Computed values

Cs2HgClBr3 (space group Immm) | DD-r²SCANH | calculated band-gap energy: 3.38 eV
MgGeN2 (magnesium germanium nitride) (space group P3m1, no. 156) | r2SCAN | lattice parameter a: 3.209 angstrom | lattice parameter c: 5.352 angstrom | ρ: 4.348 g cm⁻³ | average nearest-neighbor distance ⟨dNN⟩: 1.873 angstrom | distance from nitrogen to the closest atom in its first coordination shell: 1.757 angstrom | maximum distance from N to its first-shell neighbors: 2.147 angstrom; vs expt.: MgGeN2 (Pna21): density = 4.41 g/cm³ (X-ray density, X-ray powder diffraction)